Relaxed structures from a DFT study of interstitial Cu at the Al core of the 30° Shockley partial in AlAs (F-43m)

They can include metastable forms and reference structures, such as a clean host or a free molecule. Learned potentials proposed many of the starting structures, and made any amorphous part.

The defect in the dipole's cell (Al288As288Cu, charge +1), relaxed in r2SCAN:
577
Lattice="21.4726 -19.6914 0.9582 20.3661 19.6914 -0.876 0 0 16.0645" pbc="T T T"
As 12.515 9.417 -0.377
Al 14.854 10.222 -0.254
Al 28.767 10.239 -0.313
As 17.218 6.141 -0.206
As 24.185 6.133 -0.176
Al 26.496 6.948 -0.231
Al 19.542 6.951 -0.174
As 19.515 9.409 -0.187
As 26.465 9.403 -0.234
Al 21.835 10.223 -0.182
As 14.883 12.688 -0.228
Al 17.217 13.507 -0.153
Al 24.15 13.499 -0.177
Al 24.253 3.678 -0.121
As 21.836 12.682 -0.146
As 17.278 15.97 -0.064
As 24.171 15.958 -0.1
Al 15.238 0.416 0.037
Al 22.066 0.401 0.028
Al 19.614 16.807 -0.042
As 12.993 -0.46 0.125
Al 26.888 -2.862 0.21
As 31.662 -3.612 0.333
Al 13.015 -2.923 0.28
As 29.344 -6.947 0.383
Al 10.743 -6.307 0.465
Al 31.688 -6.143 0.492
As 10.778 -3.896 0.471
As 8.401 -7.012 0.594
Al 6.103 -2.899 0.711
Al 34.157 -2.874 0.817
As 6.15 -0.427 0.85
Al 3.911 0.445 0.958
Cu 32.14 -1.333 1.072
As 41.275 -0.421 1.066
Al 38.979 0.419 1.129
As 34.301 -0.367 1.229
As 4.236 2.888 1.207
Al 6.596 3.686 1.273
As 6.654 6.147 1.374
Al 34.557 3.761 1.473
As 34.589 6.206 1.512
As 32.236 3.066 1.628
Al 8.999 6.931 1.554
Al 11.348 10.249 1.612
As 11.44 2.82 1.664
As 13.707 6.138 1.708
Al 29.952 7.015 1.657
As 29.938 9.458 1.676
As 9.597 -0.613 1.756
Al 13.763 3.679 1.783
Al 27.717 3.686 1.828
As 20.707 6.133 1.842
As 27.663 6.144 1.771
Al 23.023 6.949 1.832
Al 16.04 6.951 1.789
As 16.024 9.412 1.766
As 22.993 9.405 1.822
Al 18.353 10.226 1.82
Al 25.307 10.219 1.782
As 25.299 12.675 1.814
As 30.04 -0.436 1.913
As 18.457 2.861 1.89
As 25.419 2.861 1.893
Al 20.774 3.677 1.902
As 18.368 12.688 1.856
Al 20.691 13.509 1.873
Al 23.062 16.804 1.936
As 23.257 -0.421 2.038
Al 25.559 0.408 2.004
As 20.742 15.969 1.959
As 16.305 -0.414 2.1
Al 11.787 0.405 2.054
Al 18.607 0.409 2.053
As 18.759 -16.812 2.209
Al 21.077 -15.984 2.17
As 21.143 -13.525 2.247
As 21.077 -3.691 2.18
Al 16.437 -2.871 2.209
Al 23.391 -2.875 2.183
Al 16.532 -12.683 2.307
Al 23.467 -12.709 2.255
As 16.532 -10.23 2.332
As 23.489 -10.248 2.283
Al 18.846 -9.419 2.286
Al 25.815 -9.438 2.326
As 18.822 -6.962 2.268
As 25.805 -6.977 2.296
Al 21.138 -6.148 2.25
As 14.139 -3.705 2.308
As 28.058 -3.708 2.267
Al 30.37 -2.899 2.337
Al 14.181 -6.164 2.351
Al 28.131 -6.167 2.371
Al 9.564 -3.014 2.397
Al 32.201 0.777 2.404
As 30.495 -10.28 2.469
Al 11.894 -9.448 2.465
As 11.88 -7 2.497
As 32.85 -6.955 2.532
Al 7.24 -6.204 2.613
Al 35.199 -6.179 2.734
As 7.254 -3.754 2.669
Al 7.501 0.416 2.737
As 35.258 -3.717 2.839
Al 37.61 -2.885 2.915
As 2.842 -0.423 2.974
Al 0.552 0.421 3.032
As 37.802 -0.425 3.112
Al 35.518 0.408 3.289
As 7.819 2.825 3.266
As 35.663 2.878 3.455
Al 33.436 7.005 3.542
Al 10.188 3.59 3.606
As 10.181 6.075 3.591
As 12.515 9.413 3.644
Al 31.142 3.852 3.686
As 31.103 6.277 3.666
Al 12.511 6.935 3.695
Al 28.778 10.249 3.7
As 14.943 2.857 3.831
As 28.897 2.864 3.823
As 17.212 6.132 3.812
As 24.191 6.137 3.837
Al 19.538 6.948 3.844
Al 26.5 6.961 3.782
As 19.516 9.408 3.829
As 26.471 9.416 3.78
Al 14.852 10.225 3.765
Al 21.838 10.226 3.834
As 14.875 12.691 3.797
Al 24.165 13.509 3.839
As 21.947 2.858 3.918
Al 17.276 3.674 3.881
Al 24.252 3.681 3.894
As 21.848 12.688 3.869
Al 17.209 13.508 3.867
As 24.219 15.974 3.914
As 26.708 -0.42 4.039
Al 22.091 0.404 4.034
Al 29.009 0.398 4.021
As 17.264 15.97 3.964
Al 19.596 16.803 3.979
As 19.795 -0.419 4.053
Al 15.083 0.409 4.076
As 22.222 -16.81 4.172
Al 17.61 -15.985 4.234
Al 24.553 -15.982 4.181
As 17.606 -3.695 4.213
As 24.569 -3.697 4.213
Al 19.912 -2.873 4.179
As 12.746 -0.427 4.19
As 17.669 -13.523 4.302
As 24.626 -13.523 4.267
Al 19.986 -12.703 4.263
Al 26.96 -12.711 4.331
As 20.001 -10.242 4.291
As 26.993 -10.246 4.347
Al 22.322 -9.427 4.288
As 15.354 -6.972 4.343
As 22.305 -6.967 4.267
Al 17.662 -6.15 4.278
Al 24.628 -6.156 4.292
Al 12.957 -2.882 4.301
Al 26.886 -2.87 4.255
As 13.071 -10.247 4.442
Al 15.377 -9.424 4.353
As 29.34 -6.955 4.402
As 31.697 -3.605 4.388
Al 29.328 -9.434 4.454
Al 10.689 -6.146 4.489
Al 31.668 -6.097 4.502
As 10.645 -3.656 4.501
As 8.394 -6.99 4.609
Al 6.175 -2.898 4.722
Al 34.077 -2.86 4.835
As 6.436 -0.432 4.816
Al 4.096 0.414 4.943
Al 32.277 0.686 4.972
As 41.211 -0.423 5.092
Al 38.919 0.418 5.165
As 4.267 2.87 5.214
As 34.404 -0.45 5.286
Al 6.614 3.675 5.272
As 6.663 6.14 5.378
Al 34.571 3.774 5.492
As 34.594 6.216 5.535
Al 9.004 6.931 5.564
Al 11.346 10.259 5.626
As 11.396 2.789 5.705
As 32.279 3.026 5.667
As 13.695 6.119 5.729
Al 29.946 7.027 5.693
As 29.935 9.468 5.698
Al 13.74 3.653 5.809
Al 27.711 3.691 5.819
As 27.659 6.149 5.782
Al 16.031 6.941 5.805
Al 23.025 6.947 5.846
As 16.021 9.403 5.781
As 22.992 9.403 5.838
Al 18.351 10.222 5.834
Al 25.306 10.214 5.799
As 25.294 12.669 5.836
As 18.463 2.861 5.903
As 25.412 2.86 5.904
Al 20.779 3.677 5.916
As 20.709 6.133 5.856
As 18.369 12.684 5.869
Al 20.693 13.508 5.884
Al 23.068 16.809 5.937
As 30.282 -0.374 5.992
Al 18.622 0.408 6.036
Al 25.531 0.405 6.03
As 20.749 15.969 5.965
As 16.325 -0.421 6.053
As 23.235 -0.424 6.062
As 18.746 -16.814 6.228
Al 21.067 -15.983 6.188
As 21.073 -3.693 6.202
Al 16.437 -2.876 6.208
Al 23.387 -2.877 6.203
As 21.139 -13.523 6.264
Al 16.537 -12.68 6.327
Al 23.462 -12.7 6.273
As 23.491 -10.24 6.299
Al 18.847 -9.417 6.306
Al 25.819 -9.427 6.345
As 18.821 -6.961 6.29
As 25.817 -6.963 6.313
Al 21.136 -6.149 6.27
As 14.14 -3.712 6.285
As 28.118 -3.672 6.285
Al 30.445 -2.813 6.331
Al 11.656 0.39 6.272
As 16.534 -10.227 6.355
Al 11.894 -9.451 6.449
As 11.883 -7.005 6.444
Al 14.185 -6.169 6.351
Al 28.145 -6.139 6.386
As 30.496 -10.281 6.483
As 32.838 -6.952 6.536
Al 7.235 -6.216 6.641
Al 9.536 -3.011 6.634
As 7.231 -3.77 6.723
Al 35.181 -6.164 6.756
As 35.227 -3.7 6.856
Al 37.582 -2.879 6.937
As 2.87 -0.415 6.918
Al 0.572 0.421 7
Al 7.368 0.441 6.959
As 37.768 -0.42 7.172
As 9.54 -0.605 7.256
Al 35.475 0.441 7.32
As 7.78 2.86 7.303
As 35.667 2.897 7.479
Al 10.165 3.609 7.636
As 10.173 6.087 7.61
Al 33.426 7.014 7.56
Al 31.114 3.777 7.681
As 31.11 6.223 7.673
Al 12.508 6.94 7.711
As 12.514 9.416 7.657
Al 28.767 10.24 7.721
As 14.966 2.859 7.843
As 28.852 2.89 7.833
As 17.218 6.14 7.826
Al 26.496 6.948 7.801
As 19.515 9.408 7.845
As 26.465 9.403 7.797
Al 14.852 10.225 7.778
Al 21.836 10.223 7.85
As 14.879 12.69 7.804
Al 29.013 0.443 7.932
As 21.945 2.856 7.936
Al 17.286 3.686 7.892
Al 24.254 3.676 7.911
As 24.186 6.132 7.855
Al 19.542 6.951 7.858
As 21.837 12.682 7.886
Al 17.213 13.507 7.878
Al 24.15 13.499 7.855
As 24.172 15.958 7.932
As 26.721 -0.413 8.031
As 17.277 15.968 7.967
Al 19.611 16.806 7.99
As 19.759 -0.416 8.076
Al 15.238 0.417 8.069
Al 22.068 0.401 8.056
As 22.229 -16.811 8.178
Al 24.561 -15.984 8.184
As 17.588 -3.689 8.231
As 24.579 -3.692 8.225
Al 19.897 -2.871 8.196
As 12.993 -0.46 8.158
Al 17.612 -15.982 8.257
As 17.672 -13.521 8.321
As 24.629 -13.525 8.273
Al 19.987 -12.701 8.282
Al 26.965 -12.72 8.34
As 20.005 -10.242 8.308
Al 22.324 -9.425 8.305
As 22.31 -6.966 8.283
Al 24.631 -6.151 8.306
Al 17.651 -6.147 8.296
Al 13.015 -2.923 8.313
Al 26.899 -2.863 8.255
As 26.995 -10.252 8.361
Al 15.365 -9.42 8.371
As 15.338 -6.964 8.362
As 29.34 -6.956 8.416
As 31.694 -3.604 8.403
As 13.049 -10.224 8.46
Al 29.328 -9.434 8.467
Al 10.744 -6.307 8.498
Al 31.668 -6.091 8.509
As 10.778 -3.895 8.503
As 8.401 -7.011 8.626
Al 6.104 -2.9 8.743
Al 34.048 -2.822 8.857
As 6.15 -0.427 8.882
Al 3.912 0.445 8.988
As 41.28 -0.422 9.095
Al 38.983 0.413 9.159
As 4.237 2.888 9.239
As 34.209 -0.377 9.26
Al 6.597 3.686 9.305
As 6.654 6.147 9.406
Al 34.546 3.756 9.513
As 34.586 6.203 9.546
Al 8.999 6.933 9.586
Al 11.346 10.26 9.641
As 11.44 2.82 9.697
As 32.238 3.026 9.67
As 13.707 6.139 9.741
Al 29.951 7.016 9.694
As 29.937 9.46 9.711
As 9.597 -0.613 9.789
Al 13.763 3.679 9.816
As 27.661 6.147 9.803
Al 16.04 6.951 9.821
As 16.024 9.412 9.797
Al 25.307 10.219 9.814
As 25.299 12.675 9.846
As 18.457 2.861 9.922
As 25.417 2.86 9.924
Al 20.775 3.677 9.933
Al 27.717 3.688 9.861
As 20.707 6.133 9.874
Al 23.024 6.948 9.863
As 22.993 9.405 9.854
Al 18.353 10.226 9.851
As 18.368 12.687 9.886
Al 20.691 13.508 9.904
As 30.08 -0.43 9.954
Al 25.554 0.405 10.034
As 20.743 15.969 9.989
Al 23.063 16.804 9.967
As 16.305 -0.414 10.132
As 23.252 -0.422 10.068
Al 11.787 0.405 10.086
Al 18.608 0.409 10.084
As 18.761 -16.816 10.241
Al 21.077 -15.985 10.202
As 21.075 -3.692 10.211
Al 16.436 -2.871 10.242
Al 23.389 -2.876 10.211
As 21.144 -13.526 10.279
Al 16.529 -12.686 10.341
Al 23.467 -12.708 10.288
As 23.49 -10.247 10.315
Al 18.845 -9.42 10.318
As 18.822 -6.963 10.301
As 25.809 -6.973 10.328
Al 21.137 -6.149 10.282
As 14.139 -3.705 10.34
As 28.092 -3.692 10.3
Al 30.412 -2.834 10.329
Al 32.211 0.673 10.327
As 16.531 -10.232 10.365
Al 25.817 -9.434 10.358
Al 14.181 -6.163 10.383
Al 28.135 -6.151 10.396
Al 9.564 -3.014 10.429
As 30.495 -10.279 10.5
Al 11.893 -9.446 10.499
As 11.88 -6.999 10.53
As 32.841 -6.95 10.547
Al 7.24 -6.204 10.646
As 7.254 -3.753 10.701
Al 35.185 -6.165 10.758
As 35.244 -3.702 10.842
Al 7.501 0.416 10.769
Al 37.599 -2.886 10.939
As 2.845 -0.423 11.006
As 37.82 -0.431 11.144
Al 0.556 0.421 11.062
Al 35.522 0.377 11.241
As 7.819 2.826 11.298
As 35.666 2.857 11.478
Al 10.188 3.591 11.638
As 10.182 6.076 11.623
Al 33.432 7.002 11.574
Al 31.142 3.832 11.708
As 31.102 6.262 11.696
Al 12.511 6.938 11.727
As 12.514 9.416 11.673
Al 28.777 10.25 11.733
As 17.213 6.132 11.843
Al 26.499 6.962 11.814
As 26.471 9.418 11.812
Al 14.851 10.227 11.793
As 14.875 12.693 11.817
As 14.944 2.857 11.863
As 28.887 2.864 11.856
Al 17.276 3.674 11.913
Al 24.251 3.68 11.924
As 24.19 6.137 11.87
Al 19.539 6.948 11.876
As 19.516 9.408 11.861
Al 21.838 10.226 11.866
As 21.848 12.688 11.901
Al 17.209 13.507 11.896
Al 24.165 13.509 11.871
As 24.219 15.974 11.946
Al 28.983 0.39 11.988
As 21.946 2.858 11.95
As 17.267 15.968 11.986
Al 19.598 16.803 12.008
As 19.793 -0.42 12.085
As 26.685 -0.421 12.075
Al 15.084 0.409 12.108
Al 22.089 0.404 12.064
As 22.224 -16.81 12.203
Al 24.554 -15.982 12.213
As 17.605 -3.696 12.245
As 24.564 -3.699 12.241
Al 19.91 -2.874 12.21
As 12.747 -0.427 12.222
Al 17.604 -15.991 12.262
As 17.669 -13.527 12.333
As 24.627 -13.522 12.299
Al 19.985 -12.705 12.295
As 20.001 -10.244 12.324
Al 22.321 -9.428 12.319
As 22.304 -6.969 12.299
Al 17.661 -6.151 12.31
Al 24.627 -6.157 12.321
Al 12.957 -2.882 12.333
Al 26.879 -2.869 12.265
Al 26.96 -12.71 12.362
As 26.995 -10.244 12.379
Al 15.375 -9.425 12.385
As 15.354 -6.973 12.375
As 29.343 -6.951 12.428
As 31.704 -3.593 12.401
As 13.069 -10.249 12.475
Al 29.33 -9.43 12.483
Al 10.689 -6.146 12.522
Al 31.669 -6.084 12.514
As 10.645 -3.655 12.534
As 8.394 -6.989 12.642
Al 6.175 -2.897 12.755
Al 34.08 -2.854 12.844
As 6.436 -0.431 12.849
Al 32.28 0.677 12.913
Al 4.096 0.414 12.976
As 41.22 -0.424 13.124
Al 38.93 0.417 13.188
As 4.267 2.871 13.247
As 34.412 -0.448 13.278
Al 6.615 3.676 13.304
As 6.663 6.141 13.41
Al 34.569 3.762 13.506
As 34.594 6.207 13.563
Al 9.005 6.933 13.596
As 11.396 2.79 13.737
As 32.282 3.001 13.686
Al 29.946 7.024 13.718
As 29.935 9.465 13.729
Al 11.347 10.26 13.656
Al 13.74 3.653 13.841
Al 27.705 3.695 13.842
As 13.695 6.12 13.76
As 27.657 6.152 13.815
Al 16.032 6.942 13.837
As 16.021 9.405 13.811
Al 25.306 10.215 13.832
As 18.463 2.861 13.936
As 25.408 2.861 13.937
Al 20.779 3.677 13.949
As 20.709 6.133 13.889
Al 23.025 6.947 13.878
As 22.992 9.403 13.87
Al 18.351 10.222 13.866
As 18.369 12.684 13.9
As 25.294 12.669 13.868
Al 20.693 13.508 13.916
As 30.277 -0.363 13.991
As 20.748 15.97 13.996
Al 23.067 16.809 13.969
As 16.325 -0.421 14.086
As 23.227 -0.425 14.096
Al 18.622 0.408 14.069
Al 25.518 0.406 14.06
Al 21.068 -15.982 14.219
As 21.071 -3.694 14.234
Al 16.437 -2.876 14.241
Al 23.384 -2.878 14.231
As 18.748 -16.814 14.256
As 21.14 -13.523 14.296
Al 23.463 -12.7 14.304
As 23.491 -10.24 14.331
Al 18.846 -9.419 14.337
As 18.82 -6.963 14.323
As 25.818 -6.964 14.345
Al 21.135 -6.15 14.301
As 14.14 -3.713 14.318
As 28.097 -3.675 14.304
Al 30.406 -2.798 14.301
Al 11.656 0.39 14.304
Al 16.535 -12.683 14.355
As 16.533 -10.23 14.387
Al 25.82 -9.427 14.375
Al 14.185 -6.169 14.383
Al 28.146 -6.14 14.407
As 30.497 -10.278 14.513
Al 11.894 -9.452 14.481
As 11.882 -7.006 14.476
As 32.842 -6.943 14.559
Al 7.235 -6.216 14.674
Al 9.536 -3.011 14.667
Al 35.192 -6.176 14.782
As 7.231 -3.77 14.756
As 35.248 -3.711 14.855
Al 37.601 -2.879 14.962
As 2.87 -0.415 14.952
Al 0.573 0.422 15.034
Al 7.367 0.441 14.992
As 37.782 -0.421 15.198
As 9.54 -0.604 15.289
Al 35.496 0.444 15.277
As 7.78 2.86 15.336
As 35.667 2.895 15.502
As 10.174 6.088 15.642
Al 33.428 7.01 15.586
Al 10.165 3.609 15.668
Al 31.111 3.773 15.682
As 31.111 6.219 15.7
Al 12.508 6.939 15.742
Al 29 0.452 15.912
As 14.966 2.859 15.876
As 28.848 2.894 15.859
Al 17.286 3.686 15.925
As 21.945 2.856 15.97
As 19.759 -0.416 16.11
As 26.716 -0.412 16.062
As 22.229 -16.81 16.211
Al 24.562 -15.984 16.217
Al 19.898 -2.871 16.229
Al 17.614 -15.982 16.284
As 24.631 -13.524 16.305
Al 19.988 -12.702 16.313
As 20.005 -10.242 16.34
Al 22.324 -9.426 16.337
As 22.309 -6.967 16.315
Al 24.631 -6.153 16.336
Al 17.65 -6.147 16.328
As 17.588 -3.689 16.264
As 24.573 -3.694 16.256
As 17.672 -13.522 16.351
Al 26.967 -12.719 16.372
As 26.997 -10.249 16.393
Al 15.365 -9.421 16.402
As 15.338 -6.965 16.394
As 13.049 -10.228 16.491
Al 29.332 -9.434 16.499
